- orthorhombic Zn₃STe₂ in No. 44: DFT-PBEsol E_f -0.51 eV/atom